Simulation summary

[r2SCAN+rVV10] Tl₄ICl₃ (#229): net magnetization = 0.0 μB per atom
[r2SCAN+rVV10] Ti₂O₃(CNO)₂ (#12): net magnetization = 0.0 μB per atom
[r2SCAN+rVV10] mercury niobium chloride Hg₄NbCl₆ (#162): net magnetization = 0.0 μB per atom
[r2SCAN meta-GGA] Be₁₈NbWO₂₂F₃ (#1): net magnetization = 0.0 μB per atom
[rev-vdW-DF2] lead gallium bromide PbGa₂Br₈ (#12): net magnetization = 0.0 μB per atom
[r2SCAN meta-GGA] LiUSiO₅ (#39): net magnetization = 0.0 μB per atom
[DFT (PBEsol)] cesium lead fluoride CsPbF₃ (#46): net magnetization = 0.0 μB per atom
[r2SCAN meta-GGA] KNaSiF6 (F-43m): net magnetization = 0.0 μB per atom
[r2SCAN meta-GGA] thallium antimonide Tl₂Sb (#189): net magnetization = 0.0 μB per atom
[r2SCAN meta-GGA] Lu₂Ge₂O₇ (#12): net magnetization = 0.0 μB per atom
[rev-vdW-DF2] bismuth rhodium telluride BiRhTe (#198): net magnetization = 0.0 μB per atom
[DFT (PBEsol)] LaBiO2Cl2 (P4mm): net magnetization = 0.0 μB per atom
[r2SCAN meta-GGA] calcium lanthanum silicide CaLaSi₄ (#191): net magnetization = 0.0 μB per atom
[r2SCAN meta-GGA] CsLi5S3 (Pnnm): net magnetization = 0.0 μB per atom
[vdW-DF3-opt2] iridium oxide IrO₂ (#164): net magnetization = 0.0 μB per atom
[r2SCAN+rVV10] LiClO₂ (#12): net magnetization = 0.0 μB per atom
[r2SCAN+rVV10] lithium barium magnesium antimonide LiBa₂Mg₂Sb₃ (#194): net magnetization = 0.0 μB per atom
[r2SCAN meta-GGA] barium tin sulfide BaSn₂S₂ (#164): net magnetization = 0.0 μB per atom
[optB86b-vdW] GeTe (#44): net magnetization = 0.0 μB per atom
[DFT (PBEsol)] Li₂SnGeS₄ (#8): net magnetization = 0.0 μB per atom
[r2SCAN meta-GGA] Sc(ClO₂)₃ (#155): net magnetization = 0.0 μB per atom
[DFT (PBEsol)] LaRh3B (Pm-3m): net magnetization = 0.0 μB per atom
[r2SCAN meta-GGA] scandium nickel hydride ScNi₄H₅ (#87): net magnetization = 0.0 μB per atom
[r2SCAN+rVV10] YGeS (#129): net magnetization = 0.0 μB per atom